Calculated properties

According to PBEsol + dilute-defect thermodynamics, AuAl in #11 (Al excess of 0.2 at.%, monoclinic cell setting with β = 92°) (remark: the same calculation in r2SCAN missed its lab check on diffusion in compounds; a lower path may exist) has an effective activation energy at 300 °C of diffusion by the Au vacancy, formation plus migration (across (001)) of 1.75 eV, an effective activation energy at 300 °C of diffusion by the Al antisite-vacancy pair, formation plus migration (across (001)) of 1.64 eV, an effective activation energy at 300 °C of diffusion by the Au antisite-vacancy pair, formation plus migration (across (001)) of 4.32 eV, an effective activation energy at 300 °C of diffusion by the divacancy, formation plus migration (across (001)) of 2.44 eV and an effective activation energy at 300 °C of diffusion by the Al interstitial, formation plus migration (across (001)) of 2.32 eV.